Compound & Symmetry & Case & Functional & Remark & Result & experimental value \\
\hline
L10 MnPd & P4/mmm, #123 & +1% equibiaxial strain in (001), other strain components zero & PBEsol & - & average DOS within approximately ±0.4 eV of the Fermi level 0.516 states/eV per atom; ω$_{max}$(Γ) of the simulation cell 215.3 1/cm; maximum spin magnetic moment on a single atom 3.768 μB; E$_{strain}$ 2.587 meV per atom; average in-plane stress (σ$_{xx}$ + σ$_{yy}$)/2 (tensile > 0) 2.928 GPa & unstrained MnPd (CuAuI type, P4/mmm): ordered moment = 4.4 μB (for Mn, 298 K, neutron diffraction) \\
WC-type NbN & P-6m2 & - & r²SCAN+SOC & - & average DOS within approximately ±0.4 eV of the Fermi level 0.122 states/eV per atom & - \\
ordered Ba$_{2.5}$Sr$_{0.5}$Zn & I4/mmm, #139 & - & r²SCAN+SOC & - & average DOS within approximately ±0.4 eV of the Fermi level 1.114 states/eV per atom; enthalpy of mixing ΔH$_{mix}$ from the P4/mmm end members Sr$_{3}$Zn and Ba$_{3}$Zn -6.265 meV per atom & - \\
VRuIr2O8 & Immm & - & TM & - & average DOS within approximately ±0.4 eV of the Fermi level 0.522 states/eV per atom; spin polarization P close to the Fermi level 13.87 %; maximum spin magnetic moment on a single atom 0.888 μB & - \\
VPd$_{3}$ & R-3m, #166 & - & AM05 & - & average DOS within approximately ±0.4 eV of the Fermi level 1.051 states/eV per atom; spin polarization P close to the Fermi level 75.16 %; maximum spin magnetic moment on a single atom 1.294 μB & - \\
Ru$_{2}$C & Pnnm, #58 & - & r2SCAN & - & average DOS within approximately ±0.4 eV of the Fermi level 0.919 states/eV per atom & - \\
Mg$_{8}$Ni$_{3}$Rh & C2/m, #12 & - & PBEsol & - & average DOS within approximately ±0.4 eV of the Fermi level 0.452 states/eV per atom; ω$_{max}$(Γ) of the simulation cell 319.8 1/cm; enthalpy of mixing ΔH$_{mix}$ from the I4/mmm end members Mg$_{2}$Rh and Mg$_{2}$Ni 0.958 meV per atom & - \\
Pb$_{3}$ZnSn$_{2}$Te$_{6}$ & Amm2, #38 & in the Pb$_{3}$CdSn$_{2}$Te$_{6}$ lattice & r2SCAN & - & average DOS within approximately ±0.4 eV of the Fermi level 0.088 states/eV per atom & - \\
Ti$_{2}$Mo$_{2}$S$_{5}$Se$_{3}$ & P3m1, #156 & sheared by +1.12% between the [11-20] and [1-100] axes & rVV10 & - & average DOS within approximately ±0.4 eV of the Fermi level 0.308 states/eV per atom; E$_{strain}$ 0.394 meV per atom; τ$_{shear}$ 0.572 GPa & - \\
LuScIn$_{4}$S$_{8}$ & C2/m, #12 & - & optB88-vdW & - & average DOS within approximately ±0.4 eV of the Fermi level 0.392 states/eV per atom & - \\
RuW2N3 & R32 & - & HSE06 & - & average DOS within approximately ±0.4 eV of the Fermi level 0.406 states/eV per atom & - \\
FeB-type HfSi & - & - & PBEsol & - & average DOS within approximately ±0.4 eV of the Fermi level 0.271 states/eV per atom; ω$_{max}$(Γ) of the simulation cell 411.2 1/cm & - \\
eta-AuSn$_{4}$ & Ccce, #68 & - & r2SCAN & - & average DOS within approximately ±0.4 eV of the Fermi level 0.404 states/eV per atom & - \\
AuZn$_{2}$ & C2/m, #12 & - & WC & - & average DOS within approximately ±0.4 eV of the Fermi level 0.240 states/eV per atom & - \\
La$_{4}$Ru$_{4}$Si$_{3}$Ge & I4mm, #107 & under 1 GPa pressure & PBEsol & - & average DOS within approximately ±0.4 eV of the Fermi level 0.693 states/eV per atom & - \\
Y6Zn3HgIn2 & I4mm & - & r2SCAN & - & average DOS within approximately ±0.4 eV of the Fermi level 0.657 states/eV per atom; ω$_{max}$(Γ) of the simulation cell 183.4 1/cm; enthalpy of mixing ΔH$_{mix}$ from the P4/mmm end members Y$_{3}$Zn$_{2}$In and Y$_{3}$Hg$_{2}$In 4.657 meV per atom & - \\
CaAuP & Amm2 & - & LDA & - & average DOS within approximately ±0.4 eV of the Fermi level 0.250 states/eV per atom & - \\
V2MoAl & Immm & - & HSE06 & doubtful: it relaxed to a cell whose proportions differ from the given one's by over 8% & average DOS within approximately ±0.4 eV of the Fermi level 0.712 states/eV per atom & - \\
Ba10LaEu & I4/mmm & - & PBEsol & - & average DOS within approximately ±0.4 eV of the Fermi level 1.826 states/eV per atom; spin polarization P close to the Fermi level 19.53 %; maximum spin magnetic moment on a single atom 7.094 μB & - \\
InScTi$_{2}$Ag$_{2}$ & I4mm, #107 & - & r2SCAN & - & average DOS within approximately ±0.4 eV of the Fermi level 0.828 states/eV per atom; spin polarization P close to the Fermi level 17.64 %; ω$_{max}$(Γ) of the simulation cell 236.5 1/cm; maximum spin magnetic moment on a single atom 1.301 μB & - \\
Ag$_{2}$InO$_{4}$ & I4$_{1}$/a, #88 & - & r2SCAN & - & average DOS within approximately ±0.4 eV of the Fermi level 0.470 states/eV per atom & - \\
Mo$_{3}$RuCN & C2, #5 & - & r2SCAN & - & average DOS within approximately ±0.4 eV of the Fermi level 0.630 states/eV per atom & - \\
Sr$_{2}$CaNi$_{3}$Si$_{6}$ & C2/m, #12 & - & LDA & - & average DOS within approximately ±0.4 eV of the Fermi level 0.367 states/eV per atom & - \\
Y$_{2}$ZrZn$_{3}$ & C2/m, #12 & - & HSE06 & - & average DOS within approximately ±0.4 eV of the Fermi level 0.669 states/eV per atom & - \\
TiAlAg2 & Cmcm & - & LAK & - & average DOS within approximately ±0.4 eV of the Fermi level 0.691 states/eV per atom & - \\
NbS$_{2}$ & R-3m, #166 & - & HSE06+D3(BJ) & - & average DOS within approximately ±0.4 eV of the Fermi level 0.401 states/eV per atom & - \\
BaAuAgSnGe & C2 & - & HSE06 & - & average DOS within approximately ±0.4 eV of the Fermi level 0.331 states/eV per atom; ω$_{max}$(Γ) of the simulation cell 174.2 1/cm & - \\
BaZn & Cmcm, #63 & - & r2SCAN & - & average DOS within approximately ±0.4 eV of the Fermi level 0.884 states/eV per atom; direction-averaged ω$_{p}$ 2.722 eV; mean ρ$_{0}$ × λ over crystal directions 25.21 10⁻¹⁶ Ω m²; ΔE relative to the CsCl-type structure -29.37 meV per atom & - \\
Ti$_{2}$TaNbGe$_{4}$As$_{4}$ & I4mm, #107 & - & HSE06 & - & average DOS within approximately ±0.4 eV of the Fermi level 0.223 states/eV per atom; ω$_{max}$(Γ) of the simulation cell 317.5 1/cm; enthalpy of mixing ΔH$_{mix}$ from the P4mm end members TiNbGe$_{2}$As$_{2}$ and TiTaGe$_{2}$As$_{2}$ -0.307 meV per atom & - \\
NiPt$_{5}$Co$_{2}$ & I4/mmm, #139 & - & vdW-DF-cx & - & average DOS within approximately ±0.4 eV of the Fermi level 1.366 states/eV per atom; spin polarization P close to the Fermi level -53.52 %; maximum spin magnetic moment on a single atom 1.890 μB & - \\
Zr$_{3}$Sc$_{3}$Ru$_{2}$Pd$_{4}$ & I4/mmm, #139 & - & TM & - & average DOS within approximately ±0.4 eV of the Fermi level 0.682 states/eV per atom & - \\
Nb$_{2}$Ni$_{3}$RhAl$_{6}$ & I4mm, #107 & under 10 GPa pressure & optB86b-vdW & - & average DOS within approximately ±0.4 eV of the Fermi level 0.453 states/eV per atom & - \\